| Crystal | System | Functional | Remark | Calculated band gap Eg of the slab prior to recoil [eV] |
|---|---|---|---|---|
| OH-bearing amorphous SiO2 in reconstructed form, with HF added at 0.7 per nm² | recoil ejection of SiF(OH) from the surface, SiF(OH) launched as a whole along the outward normal, its Si having 2 bonds to surface O and lying 2.58 Å below the outermost atom, 1.45 nm² surface cell, T = 0 K | DFT-r2SCAN | a learned potential made the glass; on a coarse k-mesh that may miss the band edges | 6.50 |
| rearranged form of amorphous InGaZnO4 with OH, then modified (OH replaced by Br: 0.9 per nm²) | recoil ejection of Br from the surface, kick along the outward normal to the Br atom, which has 1 Br-In bond to the surface and is outermost, 1.16 nm² cell at 0 K | DFT-r2SCAN | a learned potential made the glass; on a coarse k-mesh that may miss the band edges | 2.00 |